When conduction electrons in Ca2VO3(AsO4) [Cm, no. 8] is calculated with HSE06 + spin-orbit coupling (remark: The electrons are so heavy that they may hop rather than move in bands, which the calculation assumes), the Seebeck coefficient at 900 K and a carrier concentration of 1e+18 cm⁻³ is -864 uV/K, the Seebeck coefficient at 900 K and a carrier concentration of 1e+19 cm⁻³ is -666 uV/K, the Seebeck coefficient at 900 K and a carrier concentration of 1e+20 cm⁻³ is -467 uV/K and the Seebeck coefficient at 900 K and a carrier concentration of 1e+21 cm⁻³ is -267 uV/K.
When Li2P2S6 [C2/m, no. 12] is calculated with r2SCAN, the formation enthalpy is -0.68 eV/atom.
We ran r2SCAN on Al4SbAs3 [P-43m, no. 215] and found that its hole effective mass in the Fröhlich model is 0.53 mₑ and its Frohlich mass (electron) is 0.21 mₑ.
When BaLa2O4 [Fd-3m, no. 227] is calculated with r2SCAN, the centroid of the Ba-projected phonon DOS is 99 cm⁻¹, the centroid of the La-projected phonon DOS is 137 cm⁻¹ and the centroid of the O-projected phonon DOS is 311 cm⁻¹.
We ran HSE06 + spin-orbit coupling on valence-band holes in β-GaAlO3 and found that its Seebeck coefficient at 600 K and a carrier concentration of 1e+18 cm⁻³ is 796 uV/K, its Seebeck coefficient at 600 K and a carrier concentration of 1e+19 cm⁻³ is 597 uV/K, its Seebeck coefficient at 600 K and a carrier concentration of 1e+20 cm⁻³ is 399 uV/K and its Seebeck coefficient at 600 K and a carrier concentration of 1e+21 cm⁻³ is 204 uV/K.
When FeSiP3O11 [R-3c] (at 600 K) is calculated with r2SCAN+U, the phonon frequency below which 50% of the heat is carried is 63 cm⁻¹ and the phonon frequency below which 90% of the heat is carried is 268 cm⁻¹.
When Ba2TaO5 [Pnma, no. 62] is calculated with r2SCAN and HSE06, the ν of the strongest IR band is 650 cm⁻¹, the band strength A of the most intense IR absorption is 899 km/mol, the summed IR intensity ΣI_IR is 5475 km/mol and the highest longitudinal-optic (LO) polar mode frequency is 807 cm⁻¹.
When C4H6FKN2O6S [P-1, no. 2] is calculated with HSE06, the high-frequency dielectric constant is 2.40, the refraction index is 1.55, the optical anisotropy Δn is 0.121, the sub-bandgap reflectance is 0.047 and the electronic polarizability αe is 16.1 Å³ per formula unit.
When tetragonal Al2S3 (T = 300 K) is calculated with r2SCAN, the lattice thermal conductivity κL is 6.1 W/m·K, the lattice thermal conductivity κl in the absence of isotopic disorder is 6.1 W/m·K, the lattice thermal conductivity at a grain size of 100 nm is 3.6 W/m·K, the thermal diffusivity of the lattice is 3.2 mm²/s, the heat capacity at constant volume (Cv) is 1.90 MJ/(m³ K) and the anharmonic phonon linewidth as a percentage of phonon frequency (weighted by heat capacity) is 1.5.
When valence-band holes in Li3NbO4 [P2/c, no. 13] is calculated with HSE06 + spin-orbit coupling, the largest ratio of power factor to scattering time at room temperature is 17 ×10¹⁰ W/(m K² s), the largest ratio of power factor to scattering time at 600 K is 30 ×10¹⁰ W/(m K² s) and the largest ratio of power factor to scattering time at 900 K is 35 ×10¹⁰ W/(m K² s).
When Sr2RhNbO6 [Fm-3m, no. 225] is calculated with r2SCAN, the Nb–O nearest-neighbor distance is 1.97 Å, the Rh–O nearest-neighbor distance is 2.01 Å and the Sr–O nearest-neighbor distance is 2.81 Å.
When Ta2AlC MAX phase [P6_3/mmc, no. 194] is calculated with r2SCAN, the phonon energy at 50% accumulation of the 77 K electrical resistivity is 17 meV.
When In3Te4 [R-3m, no. 166] is calculated with r2SCAN+rVV10, the ∂Pa/∂T at constant strain at room temperature is 2.2 MPa/K, the thermal pressure slope ∂Pth/∂T along b at room temperature is 2.2 MPa/K and the thermal pressure coefficient along the c axis at room temperature is 1.6 MPa/K.
When In2SnSiP4 [Fmm2, no. 42] (T = 300 K) is calculated with r2SCAN (remark: metallic, and in good metals electrons carry most of the heat; the lattice part leaves out scattering by electrons, so may be too high), the intragrain lattice thermal conductivity along a for a grain size of 100 nm is 4.1 W/m·K, the b-axis lattice thermal conductivity of a single 100 nm grain is 3.8 W/m·K and the κL along c in a single 100 nm grain is 3.3 W/m·K.
When BaPtRhO6 [P312, no. 149] is calculated with r2SCAN (remark: without LO-TO splitting), the maximum zone-center phonon frequency (no LO-TO splitting) is 647 cm⁻¹.
When Fe2PdO5 [C2/c] (at 300 K) is calculated with r2SCAN+U, the κph ∥ a is 9.4 W/m·K, the b-axis lattice thermal conductivity is 10 W/m·K and the κph ∥ c is 11 W/m·K.